How well do first-principles methods describe Nb9Co4Ge (I4/mcm)?

Lattice constant c
- calculated, PBE: 5.062 Å
- lab: 5.042 Å (diffraction)

Lattice constant a
- calculated, PBE: 13.21 Å
- lab: 13.278 Å (diffraction)